First-principles data

ordered Ta₀.₅Nb₀.₅N (P6̄m2) was studied in DFT (PBE), where its average volume per atom equals 11 Å3/atom.